Calculated properties

compound & space group & theory & result \\
\hline
HfZr & P-6m2 & DFT (PBEsol) & electronic density of states near the Fermi level (within about 0.4 eV) 0.976 states/eV per atom \\
Zn$_2$SSe & P3m1 & DFT (PBEsol) & lattice parameter a 3.877 angstrom; c 6.372 angstrom; density 4.842 g/cc; avg. NN distance r$_{NN}$ 2.349 angstrom; minimum distance between any two atoms 2.319 angstrom \\